Simulation summary

O vacancy with 2 H atoms added near the interface between Al$_2$O$_3$ and cation-terminated In$_{0.5}$Ga$_{0.5}$As(001), distance into In$_{0.5}$Ga$_{0.5}$As from interface 1: 0.1 Å (upper cation-terminated (001) face of In$_{0.5}$Ga$_{0.5}$As, Al$_2$O$_3$ overlayer) | DFT-HSE06 (remark: one site in one model) | net spin moment (charge state +2): 0.00 μB
near-interface V_O–H complex for HfO$_2$/SiO$_2$ on Si(001) in model 2, d = 0.0 Å into Si, interface 1: upper Si(001)/SiO$_2$ | DFT-HSE06 (remark: one site in one model) | net spin moment (charge state 0): 1 μB | length of the H atom's shortest bond, to Si (charge state 0): 1.493 Å | intrinsic atomic orbital (IAO) charge of the H atom (charge state 0): -0.14 e | largest Hirshfeld spin of one atom, on Si (charge state 0): 0.47 μB
vacant Al site near the interface of Si$_3$N$_4$ on both polar faces of Al$_{0.25}$Ga$_{0.75}$N, 3.2 Å into the Al$_{0.25}$Ga$_{0.75}$N from interface 1, the metal face, (0001), of Al$_{0.25}$Ga$_{0.75}$N against Si$_3$N$_4$, site bonded to 4 N | DFT-HSE06 (remark: one site in one model; the defect moves or rebonds away from this site) | net spin moment (charge state -1): 2 μB | shortest distance across the vacancy, N-N (charge state -1): 3.50 Å | largest Hirshfeld spin of one atom, on N (charge state -1): 0.76 μB
Ga on Si's site near the interface of amorphous SiO$_2$ on amorphous InGaZnO$_4$ (model 2), within a-SiO$_2$, 2.8 Å beyond interface 1, first shell of 4 O | DFT-HSE06 (remark: one site in one model) | net spin moment (charge state +1): 0.00 μB | length of the Ga atom's shortest bond, to O (charge state +1): 1.748 Å | intrinsic atomic orbital (IAO) charge of the Ga atom (charge state +1): 1.26 e
O vacancy with added NH near the a-Al$_2$O$_3$/a-InGaZnO$_4$ interface, 1.5 angstroms inside the InGaZnO$_4$ (amorphous) from interface 1 | DFT-HSE06 (remark: one site in one model; the passivant doesn't stay bonded at the defect) | net spin moment (charge state +6): 0.00 μB
V_Si + H near the SiO$_2$/4H-SiC interface (polar faces), in the 4H-SiC, 0.7 Å away from interface 1 with SiO$_2$, Si face (0001) | DFT-HSE06 (remark: one site in one model; the passivant doesn't stay bonded at the defect; the defect moves or rebonds away from this site; its depth differs with its charge) | net spin moment (charge state +3): 0.00 μB | length of the H atom's shortest bond, to O (charge state +3): 0.973 Å | intrinsic atomic orbital (IAO) charge of the H atom (charge state +3): 0.41 e
interstitial O near the interface of amorphous HfO2 on amorphous In3GaZn2O8, 5.1 Å into the amorphous HfO2 from interface 1, bonded to 3 Hf + 1 O at charge +2, bonded to 3 Hf at charge -2 | DFT-HSE06 (remark: one site in one model; the defect moves or rebonds away from this site) | net spin moment (charge state -1): 1 μB | length of the O atom's shortest bond, to Hf (charge state -1): 2.098 Å | intrinsic atomic orbital (IAO) charge of the O atom (charge state -1): -0.81 e | largest Hirshfeld spin of one atom, on O (charge state -1): 0.69 μB
N_2O≡Si• dangling bond with added F, near the Si$_2$N$_2$O/Si(001) interface, 3.5 angstroms inside the Si$_2$N$_2$O (amorphous) from interface 1 | DFT-HSE06 (remark: one site in one model) | net spin moment (charge state 0): 0.00 μB | length of the F atom's shortest bond, to Si (charge state 0): 1.563 Å | intrinsic atomic orbital (IAO) charge of the F atom (charge state 0): -0.52 e
near-interfacial V_O defect containing 2 added H atoms, a-Al$_2$O$_3$ on a-SiO$_2$, 2.6 angstroms inside the Al$_2$O$_3$ (amorphous) from interface 1 | DFT-HSE06 (remark: one site in one model) | net spin moment (charge state 0): 0.00 μB
an N dangling bond (backed by three Ga) with Se in place of the N near the interface of SiO2 on the polar faces of GaN, 1.1 Å into the GaN from interface 2, the N face, (000-1), of GaN against SiO2 | DFT-HSE06 (remark: one site in one model) | net spin moment (charge state +1): 1 μB | length of the Se atom's shortest bond, to Ga (charge state +1): 2.362 Å | intrinsic atomic orbital (IAO) charge of the Se atom (charge state +1): 0.23 e | largest Hirshfeld spin of one atom, on Se (charge state +1): 0.38 μB
single F atom on a freestanding 1H-WS$_2$ monolayer with one S vacancy in the top surface, at the transition state for permeation | RPBE-D3(0) on r²SCAN+rVV10 geometries (remark: bonds of the sheet break open) | net spin moment: 1 μB
aluminum atom replacing selenium in a free-standing InSe monolayer | DFT-HSE06 (remark: such sites, shapes and spins missed their lab check) | net spin moment (charge 0): 1 μB | distance from the Al atom to its nearest neighbour, Se (charge 0): 2.49 Å | Bader charge of the Al atom (charge 0): 1.35 e | net spin moment (charge -1): 0.0 μB | distance from the Al atom to its nearest neighbour, Se (charge -1): 2.50 Å | Bader charge of the Al atom (charge -1): 1.55 e
H_i point defect near the interface of a-La$_2$O$_3$ on a-SiO$_2$, a-La$_2$O$_3$ side, 1.6 Å from interface 2, nearest neighbors 1 La and 1 O (q = +1), 3 La (q = -1) | DFT-HSE06 (remark: one site in one model) | net spin moment (charge state +1): 0.00 μB | length of the H atom's shortest bond, to O (charge state +1): 0.968 Å | intrinsic atomic orbital (IAO) charge of the H atom (charge state +1): 0.36 e
an In vacancy near the interface of HfO2 on In-terminated InAs(001), 1.0 Å into the InAs from interface 2, the lower cation-terminated (001) face of InAs against HfO2, at a site bonded to 2 As + 2 O | DFT-HSE06 (remark: one site in one model; the defect moves or rebonds away from this site) | net spin moment (charge state +2): 1 μB | shortest distance across the vacancy, O-As (charge state +2): 1.76 Å | largest Hirshfeld spin of one atom, on In (charge state +2): 0.41 μB
interstitial hydrogen near the SiO$_2$-on-Si$_{0.5}$Ge$_{0.5}$(001) interface, Si$_{0.5}$Ge$_{0.5}$ strained to Si, host a-SiO$_2$, depth from interface 1: 0.6 Å, bonded neighbors: 2 Si at q = +1, 1 Si at q = -1 | DFT-HSE06 (remark: one site in one model; its rebonding leaves an atom further out short of a bond) | net spin moment (charge state -1): 0.00 μB | length of the H atom's shortest bond, to Si (charge state -1): 1.504 Å | intrinsic atomic orbital (IAO) charge of the H atom (charge state -1): -0.14 e
oxygen vacancy close to the interface between amorphous SiO$_2$ and (010) β-Ga$_2$O$_3$, site 2.4 Å inside β-Ga$_2$O$_3$, measured from interface 1, coordinated by 4 Ga | DFT-HSE06 (remark: one site in one model) | net spin moment (charge state +2): 0.00 μB | shortest distance across the vacancy, Ga-Ga (charge state +2): 3.22 Å
C on Si's site near the interface of SiO2 on Si(001) (model 3), within a-SiO$_2$, 1.4 Å beyond interface 2, first shell of 4 O | DFT-HSE06 (remark: one site in one model) | net spin moment (charge state 0): 0.00 μB | length of the C atom's shortest bond, to O (charge state 0): 1.380 Å | intrinsic atomic orbital (IAO) charge of the C atom (charge state 0): 0.81 e
F on As's site in free-standing monolayer arsenene (buckled honeycomb) | DFT-HSE06 (remark: the same atoms are lower as another defect; such sites, shapes and spins missed their lab check) | net spin moment (charge -1): 1 μB | distance from the F atom to its nearest neighbour, As (charge -1): 1.78 Å | Bader charge of the F atom (charge -1): -0.73 e
oxygen vacancy close to the interface between amorphous Al$_2$O$_3$ and ($\bar{2}$01) β-Ga$_2$O$_3$, within a-Al$_2$O$_3$, 1.4 Å beyond interface 1, first shell of 3 Al | DFT-HSE06 (remark: one site in one model) | net spin moment (charge state +2): 0.00 μB | shortest distance across the vacancy, Al-Al (charge state +2): 3.34 Å
near-interface Ga vacancy in a pseudomorphic Al$_{0.25}$Ga$_{0.75}$N/GaN(0001) heterostructure, 6.1 Å into Al$_{0.25}$Ga$_{0.75}$N from interface 2, N-face GaN (000$\bar{1}$) / Al$_{0.25}$Ga$_{0.75}$N, 4-fold N coordination | DFT-HSE06 (remark: one site in one model; a broken-symmetry spin state) | net spin moment (charge state +1): 0.00 μB | shortest distance across the vacancy, N-N (charge state +1): 3.59 Å | largest Hirshfeld spin of one atom, on N (charge state +1): -0.75 μB
(V_O + F) near the interface of polar-oriented Al$_{0.25}$Ga$_{0.75}$N with overlying SiO$_2$, 1.0 Å inside a-SiO$_2$, from interface 1, the metal face (0001) of Al$_{0.25}$Ga$_{0.75}$N against SiO$_2$ | DFT-HSE06 (remark: one site in one model) | net spin moment (charge state +1): 0.00 μB | length of the F atom's shortest bond, to Si (charge state +1): 1.726 Å | intrinsic atomic orbital (IAO) charge of the F atom (charge state +1): -0.46 e
a regular Si-Si bond with added O near the interface of Si4O5N2 on Si(001), 0.1 Å into the amorphous Si4O5N2 from interface 2 | DFT-HSE06 (remark: one site in one model) | net spin moment (charge state +2): 0.00 μB | length of the O atom's shortest bond, to Si (charge state +2): 1.743 Å | intrinsic atomic orbital (IAO) charge of the O atom (charge state +2): -0.82 e
H_i point defect near the interface of a-HfO$_2$ on a-SiO$_2$, 3.4 Å inside a-SiO$_2$ from interface 1, coordinated by 1 O (q = +1) or 1 Si (q = -1) | DFT-HSE06 (remark: one site in one model) | net spin moment (charge state -1): 0.00 μB | length of the H atom's shortest bond, to Si (charge state -1): 1.458 Å | intrinsic atomic orbital (IAO) charge of the H atom (charge state -1): -0.21 e
As dangling bond backed by three Ga, with the As replaced by O, near the HfO$_2$/GaAs(110) interface, 1.1 Å into GaAs from interface 2, the lower-side (110) GaAs–HfO$_2$ interface | DFT-HSE06 (remark: one site in one model; the defect moves or rebonds away from this site) | net spin moment (charge state -2): 0.00 μB | length of the O atom's shortest bond, to Ga (charge state -2): 1.934 Å | intrinsic atomic orbital (IAO) charge of the O atom (charge state -2): -0.75 e
S replacing one Si atom near the interface of the Si$_3$N$_4$/Si(001) stack after H addition, 3.3 angstroms inside the silicon from interface 1 | DFT-HSE06 (remark: one site in one model) | net spin moment (charge state +3): 0.00 μB
a Si vacancy near the interface of Al2O3 on Si(001), 8.6 Å into the Si from interface 2, the lower (001) face of Si against Al2O3, at a site bonded to 4 Si | DFT-HSE06 (remark: one site in one model; a broken-symmetry spin state) | net spin moment (charge state 0): 0.00 μB | shortest distance across the vacancy, Si-Si (charge state 0): 2.86 Å | largest Hirshfeld spin of one atom, on Si (charge state 0): -0.46 μB
one chlorine atom on free-standing monolayer hexagonal BN with a six-atom pore (one missing hexagon), at its landing site | rev-vdW-DF2 on r²SCAN+rVV10 geometries | net spin moment: 1 μB
an O vacancy with added H near the interface of Al2O3 on As-terminated GaAs(001), 1.8 Å into the amorphous Al2O3 from interface 1, the upper As-terminated (001) face of GaAs against Al2O3 | DFT-HSE06 (remark: one site in one model) | net spin moment (charge state +1): 0.00 μB | length of the H atom's shortest bond, to Al (charge state +1): 1.655 Å | intrinsic atomic orbital (IAO) charge of the H atom (charge state +1): -0.24 e
near-interfacial V_O defect containing 2 added F atoms, a-ZrO$_2$ on a-Al$_2$O$_3$, 0.1 angstroms inside the Al$_2$O$_3$ (amorphous) from interface 1 | DFT-HSE06 (remark: one site in one model) | net spin moment (charge state +3): 1 μB | largest Hirshfeld spin of one atom, on O (charge state +3): 0.47 μB
interstitial H atom near the interface of an Al$_2$O$_3$ layer on Ge(001), 2.2 Å into the Ge from interface 2, the lower (001) face of Ge against Al2O3, bonded to 1 O at charge +1, bonded to 1 Ge at charge -1 | DFT-HSE06 (remark: one site in one model) | net spin moment (charge state -1): 0.00 μB | length of the H atom's shortest bond, to Ge (charge state -1): 1.591 Å | intrinsic atomic orbital (IAO) charge of the H atom (charge state -1): -0.09 e
one Ne atom on free-standing graphene with a four-atom hole (one C and its three neighbours), at the transition state for permeation | r²SCAN+rVV10 (remark: the spin state depends on the k-mesh) | net spin moment: 1 μB
missing O atom near the interface of an Al$_2$SiO$_5$ film on GaN(0001), GaN(000$\bar{1}$) N-face/amorphous Al$_2$SiO$_5$, interface 2, 3.3 Å into the Al$_2$SiO$_5$, site with 1 Al + 1 Si nearest neighbours | DFT-HSE06 (remark: one site in one model) | net spin moment (charge state +2): 0.00 μB | shortest distance across the vacancy, Al-Al (charge state +2): 3.31 Å